Computed values

formula & space group & system & functional & remark & result \\
\hline
tetragonal Ni₅SiAs & P4/mmm & - & HSE06 hybrid DFT & without LO-TO splitting & maximum zone-center phonon frequency (no LO-TO splitting) 326 cm-1 \\
triclinic ordered AlTe₀.₇₅Se₀.₂₅At & P1 & 0.5 GPa & DFT-LDA & - & V/N 33.6 A^3/atom \\